[DD-PBE0 on HSE06 geometries] monoclinic HfO2 (P21/c), C on O's site, charge +3, spin 1/2, on the O site with 3 Hf at a mean 2.08 Å, about C1 symmetry, nucleus: Hf with 7 O at 2.07 to 2.20 Å, 2.91 Å from the atom with the most spin (remark: the isotropic part lacks core polarization): isotropic component of the ¹⁷⁷Hf hyperfine tensor = 14.9 MHz, dipolar ¹⁷⁷Hf hyperfine coupling constant T (A∥ = a_iso + 2T) = 1.76 MHz
[DD-PBE0 on HSE06 geometries] InGaZnO₄ (P2/m), Si–Zn complex (Si_Ga–Zn_Ga), Ga and Zn ordered in rows, charge +1, spin 1/2, about C1 symmetry, nucleus: Zn with 4 O at 1.94 to 1.99 Å, 2.5 Å from the atom with the most spin: ⁶⁷Zn electric quadrupole coupling e²qQ/h = -7.07 MHz, spin density integrated over the atom's Voronoi cell = 0.011 electrons
[r2SCAN+rVV10] a free-standing (100) film of 6 cation layers cut from antipolar orthorhombic (Pbca) ZrO2, indexed on a 10.1 × 5.3 × 5.1 Å cell, with 2 HF taken up on each face per 27 Å² cell (remark: not checked against measurements): vertical distance from cation layer 1 to cation layer 2, counted from the surface and averaged over the upper and lower faces = 2.324 Å, vertical distance from cation layer 2 to cation layer 3, counted from the surface and averaged over the upper and lower faces = 2.709 Å, vertical distance from cation layer 3 to cation layer 4, counted from the surface and averaged over the upper and lower faces = 2.327 Å
[RPBE ΔSCF on r2SCAN+rVV10 geometries] Ru(0001)-(2×2) with 0.25 ML of O in hcp sites, C atom (bonded to 3 H and N; 1.9 Å above the adsorbate-free surface's top heavy atom; one of 7 alike) of intact adsorbed Sn(NMe2)4, surface coverage 0.99 nm⁻² (remark: its lab check passed, but had no case like this; at best metastable, as a reacted form is lower; a bond of the surface opens): Fermi-referenced C 1s XPS binding energy calibrated to a single measured peak = 284.44 eV
[optB88-vdW//r2SCAN+rVV10] amorphous TiO2 with 4.1 OH per nm², reaction Ru(tmm)(CO)3 → Ru(tmm)(CO)2* + CO (Ru(tmm)(CO)3 = tricarbonyl(trimethylenemethane)ruthenium) at a full inhibitor layer of pyridine (bound by pyridine + H* → C5H6N*; 1.4 per nm²), 1.46 nm² cell (remark: not checked against measurements; one patch of a glass that a learned potential made; the reference layer relaxed to a lower form): adsorbed-product state energy with respect to the isolated reactants = 0.23 eV
[transition-state theory on rev-vdW-DF2//r2SCAN+rVV10] methylated a-SiO₂ (SiOCH model) with 2.8 Si-CH₃ and 1.4 OH per nm², (1,3-cyclohexadiene)(p-cymene)ruthenium adsorbed, 1.45 nm² surface unit cell (remark: not checked against measurements; one patch of a glass that a learned potential made; the slab may have a lower form): Arrhenius activation energy for molecular desorption (250 °C) = 0.67 eV, log10 of the molecular desorption rate constant in s⁻¹ at 150 °C = 11.0, log10 of the molecular desorption rate constant in s⁻¹ at 250 °C = 12.6
[PBEsol ΔSCF on r2SCAN+rVV10 geometries] amorphous Al₂O₃ with 7.2 F atoms/nm², surface Al atom (bonded to F and 4 O, and to O of the adsorbate; 1.8 Å below the adsorbate-free surface's top heavy atom) beside intact adsorbed MeOH, surface coverage 0.90 nm⁻² (remark: its lab check passed, but had no case like this; one small patch, and a learned potential made the glass; the surface is metastable, as it has a lower form): Al 2p3/2 binding energy shift relative to the substrate peak = 0.67 eV
[transition-state theory on r2SCAN+rVV10] a-Ta₂O₅ (4.7 OH/nm²), reaction [C4H9S]* + Ru(EtCp)2 → EtCp* + [C4H9S]Ru(EtCp) (Ru(EtCp)2 = bis(ethylcyclopentadienyl)ruthenium) at a full inhibitor layer of butanethiol (bound by BuSH + OH* → C4H9S* + H2O; 3.1 per nm²), less one molecule per cell,, 1.27 nm² slab cell, gas phase at 10 Pa (remark: not checked against measurements; from a constrained structure, not a true saddle; one patch of a glass that a learned potential made; the products lie above the transition state; the slab has a lower form; with estimated vibrations): log10 of net reaction events per site per second at 150 °C, disregarding competing reactions = -16.1, log10 of net reaction events per site per second at 250 °C, disregarding competing reactions = -12.7, log10 of net reaction events per site per second at 350 °C, disregarding competing reactions = -11.0
[PBEsol] Mn at the Σ5 (310)[001] symmetric tilt grain boundary in bcc Mo, 1.27 solute atoms per nm² (remark: the same calculation in r2SCAN missed its lab check): segregation energy at the most favorable segregation site, referenced to the lowest-energy bulk Mo site (negative means segregation is favorable) = -0.32 eV
[r2SCAN] Si (Fd-3m), ordered alloy with B on 1 of 32 Si sites, neutral Si31B cell of symmetry I-43m, in shear on (111) along [11-2], other stresses relaxed: relative change in shear-plane spacing at 1.4% shear strain = 0.0 %, relative change in shear-plane spacing at 3.5% shear strain = 0.0 %, relative change in shear-plane spacing at 7% shear strain = 0.0 %, relative change in shear-plane spacing at 10.5% shear strain = 0.0 %, relative change in shear-plane spacing at 14% shear strain = 0.0 %, relative change in shear-plane spacing at 17.5% shear strain = -0.1 %
[HSE06] zinc-blende Ge₀.₅Si₀.₅ (F4̄3m), O atom occupying a Ge lattice site (O_Ge), Δμi = 0 for all elements, relative to the elemental phases (remark: not checked against measurements): defect formation energy with EF halfway between the VBM and CBM = -0.16 eV, favored charge state for the Fermi level at the gap center = 0.00 e, defect formation energy ΔHD,q (q = 0, EF = EV) = -0.16 eV, defect formation energy ΔHD,q (q = -1, EF = EV) = 0.41 eV
[r2SCAN+rVV10] bare Co(0001), C atom (in C2H5; bonded to 2 H and C, and to 3 Co of the surface) of reacted AlEt3 (split into C4H10Al (on Co) and C2H5 (on Co)), coverage 1.19 per nm² (remark: other products may be lower): interatomic distance between bonded C and H atoms = 1.11 Å, bonded C–C distance = 1.53 Å, shortest C(adsorbate)–Co(surface) bond length = 2.16 Å, longest C–Co bond length to the surface = 2.19 Å, vertical distance above the highest heavy atom of the adsorbate-free surface = 1.7 Å